Computed values

compound & space group & system & method & calculated E_gap [eV] \\
\hline
trigonal B₂NP & No. 156 & under 16 GPa pressure & GFN1-xTB (tight binding) & 1.75 \\